At the r2SCAN+D3(BJ)-ATM level, trigonal In4 N2 P1 Sb1 (space group P3m1) (-3% biaxial strain in the (0001) plane) shows a mean in-plane stress (negative in compression) of -3.664 GPa. At the r2SCAN+D3(BJ) level, Cs2LiAuF6 (space group I4/mmm) (+2.25% shear strain between [110] and [001]) shows a static k value of 10. According to DFT-HSE06, monoclinic Ag2 S1 Se1 Sn1 Te1 (space group Cc) has an effective mass of electrons of 0.12 m_0. According to DFT-HSE06, orthorhombic Si6 Ta2 W1 (space group C222) has a near-Fermi-level density of states (DOS, window half-width ≈ 0.2 eV) of 0.181 states/eV per atom.